First-principles data

Compound, System, Theory, Remark, Result
"3C-SiC:P (F-43m, [P] = 3.0×10²¹ cm⁻³, 6.25% of C sites)", "periodic array of neutral dopants, at the undoped r2SCAN lattice, no spin-orbit coupling", HSE06 on r2SCAN geometries, not checked against measurements, "v_doped/v_undoped (band velocity at the Fermi surface, supercell folding corrected) 1.04; fraction of spectral weight remaining in the unfolded band at the Fermi surface (FS) 89 %; P-derived fraction of the band at the Fermi level EF 5.4 %; site-projected band weight at the Fermi surface (replaced atom, before doping) 1.5 %"
2H-MoTe2 (P63/mmc) with Ta on 12.5% of the Mo sites (1.6×10²¹ cm⁻³), "bulk layered crystal, periodic array of neutral dopants, at the undoped r2SCAN+rVV10 lattice, no spin-orbit coupling", LAK on r2SCAN+rVV10 geometries, not checked against measurements; the band is ill-defined at some k-points, "v_doped/v_undoped (band velocity at the Fermi surface, supercell folding corrected) 0.95; fraction of spectral weight remaining in the unfolded band at the Fermi surface (FS) 73 %; Ta-derived fraction of the band at the Fermi level EF 10 %; site-projected band weight at the Fermi surface (replaced atom, before doping) 10 %"
4H-SiC (P63mc) with Te on 1.56% of the Si sites (7.6×10²⁰ cm⁻³), "periodic array of neutral dopants, site beside 4 C (hexagonal), at the undoped r2SCAN lattice, site symmetry 3m, no spin-orbit coupling", r²SCAN, "not checked against measurements; another form is close in energy, and other methods may prefer it", "folding-corrected conduction band slope dE/dk relative to the undoped band's, at the energy one electron per dopant would fill up to 0.96; spectral weight of the unfolded conduction band at the level corresponding to one electron per dopant 77 %; fraction of conduction-band weight on tellurium at the level one electron per dopant would fill to 5.4 %; projection of the pristine host conduction band onto the atom the dopant replaces, at the Fermi energy assuming one electron per dopant 1.2 %"
InGaZnO4 (space group R3m) with 6.25% Sb substitution on the Ga sublattice (7.7×10²⁰ cm⁻³), "crystal with Ga and Zn in separate layers, periodic array of neutral dopants, at the undoped r2SCAN lattice, no spin-orbit coupling", TASK on r2SCAN geometries, not checked against measurements, "folding-corrected conduction band slope dE/dk relative to the undoped band's, at the energy one electron per dopant would fill up to 0.92; spectral weight of the unfolded conduction band at the level corresponding to one electron per dopant 82 %; fraction of conduction-band weight on antimony at the level one electron per dopant would fill to 2.8 %; projection of the pristine host conduction band onto the atom the dopant replaces, at the Fermi energy assuming one electron per dopant 1.1 %"
In2O3 (Ia-3) with Lu on 6.25% of the In sites (1.9×10²¹ cm⁻³), "periodic array of neutral dopants, site beside 6 O, at the undoped r2SCAN lattice, site symmetry 2, no spin-orbit coupling", TASK on r2SCAN geometries, "not checked against measurements; another form is close in energy, and other methods may prefer it", "folding-corrected conduction band slope dE/dk relative to the undoped band's, at the energy one electron per dopant would fill up to 0.99; spectral weight of the unfolded conduction band at the level corresponding to one electron per dopant 96 %; fraction of conduction-band weight on lutetium at the level one electron per dopant would fill to 1.2 %; projection of the pristine host conduction band onto the atom the dopant replaces, at the Fermi energy assuming one electron per dopant 3.3 %"
F-43m InAs containing 2.8×10²⁰ cm⁻³ of C_As defects (1.56% of As sites), "periodic array of neutral dopants, at the undoped r2SCAN+rVV10 lattice, no spin-orbit coupling", TASK on r2SCAN geometries, not checked against measurements, "v_doped/v_undoped (band velocity at the Fermi surface, supercell folding corrected) 0.98; fraction of spectral weight remaining in the unfolded band at the Fermi surface (FS) 99 %; C-derived fraction of the band at the Fermi level EF 1.2 %; site-projected band weight at the Fermi surface (replaced atom, before doping) 1.2 %"
F-43m InAs containing 2.8×10²⁰ cm⁻³ of Mg_In defects (1.56% of In sites), "periodic array of neutral dopants, at the undoped r2SCAN+rVV10 lattice, no spin-orbit coupling", TASK on r2SCAN geometries, not checked against measurements, "v_doped/v_undoped (band velocity at the Fermi surface, supercell folding corrected) 0.98; fraction of spectral weight remaining in the unfolded band at the Fermi surface (FS) 99 %; Mg-derived fraction of the band at the Fermi level EF 0.2 %; site-projected band weight at the Fermi surface (replaced atom, before doping) 0.4 %"
3C-SiC (F-43m) with Sb on 0.926% of the C sites (4.5×10²⁰ cm⁻³), "periodic array of neutral dopants, at the undoped r2SCAN lattice, no spin-orbit coupling", TASK on r2SCAN geometries, not checked against measurements, "v_doped/v_undoped (band velocity at the Fermi surface, supercell folding corrected) 1; fraction of spectral weight remaining in the unfolded band at the Fermi surface (FS) 79 %; Sb-derived fraction of the band at the Fermi level EF 2.7 %; site-projected band weight at the Fermi surface (replaced atom, before doping) 0.3 %"
"Si-doped InP (F-43m, 6.25% of P sites substituted, 1.2×10²¹ cm⁻³)", "periodic array of neutral dopants, at the undoped r2SCAN+rVV10 lattice, no spin-orbit coupling", LAK on r2SCAN geometries, "not checked against measurements; the mass is rough, as the band is strongly mixed", "v_doped/v_undoped (band velocity at the Fermi surface, supercell folding corrected) 1.03"
ZnO (P63mc) at a doping level of 2.6×10²¹ cm⁻³ (6.25% substitution of Zn by Be), "periodic array of neutral dopants, at the undoped r2SCAN lattice, no spin-orbit coupling", HSE06 on r2SCAN geometries, not checked against measurements, "folding-corrected conduction band slope dE/dk relative to the undoped band's, at the energy one electron per dopant would fill up to 0.96; spectral weight of the unfolded conduction band at the level corresponding to one electron per dopant 95 %; fraction of conduction-band weight on beryllium at the level one electron per dopant would fill to 1.2 %; projection of the pristine host conduction band onto the atom the dopant replaces, at the Fermi energy assuming one electron per dopant 2.7 %"
arsenic-doped SnO2 (space group P42/mnm) with 4.17% of the tin substituted (1.1×10²¹ dopant atoms/cm³), "periodic array of neutral dopants, at the undoped r2SCAN lattice, no spin-orbit coupling", LAK on r2SCAN geometries, "not checked against measurements; the mass is rough, as the band is strongly mixed", "v_doped/v_undoped (band velocity at the Fermi surface, supercell folding corrected) 0.93"
ZnO (space group P6_3mc) doped with 8.8×10²⁰ cm⁻³ of In replacing 2.08% of the Zn atoms, "periodic array of neutral dopants, at the undoped r2SCAN lattice, no spin-orbit coupling", TASK on r2SCAN geometries, not checked against measurements, "v_doped/v_undoped (band velocity at the Fermi surface, supercell folding corrected) 0.98; fraction of spectral weight remaining in the unfolded band at the Fermi surface (FS) 91 %; In-derived fraction of the band at the Fermi level EF 7.6 %; site-projected band weight at the Fermi surface (replaced atom, before doping) 1.0 %"